Calculated properties

clean TiN(100) surface, ordered monolayer of the alcohol C18H38O (R-OH → RO* + ½ H2, R = octadecyl), molecules packed at 3.74 per nm², 1 to a cell by r2SCAN+rVV10 on rev-vdW-DF2 geometries (remark: not checked against measurements) → SAM formation energy per molecule vs the unfunctionalized surface and gas-phase precursor (negative if exothermic) -2.95 eV, work function of the bare surface 2.80 eV
initially clean Cu(111) surface with O at a coverage of 1.5 × 10¹⁴ cm⁻², recoil ejection of CuO from the surface, kick along the outward normal to the group CuO as a whole with ligands that it shared with its neighbours, which has 9 Cu-Cu and 2 O-Cu bonds to the surface and whose Cu lies 1.09 Å below the highest atom, 0.66 nm² cell at 0 K by r2SCAN molecular dynamics (remark: not checked against measurements) → residual outward E_trans of escaped CuO (est., E_recoil = 7.744 eV) 0.07 eV, residual outward E_trans of escaped CuO (est., E_recoil = 8.047 eV) 0.37 eV, residual outward E_trans of escaped CuO (est., E_recoil = 8.69 eV) 0.81 eV, residual outward E_trans of escaped CuO (est., E_recoil = 9.168 eV) 0.55 eV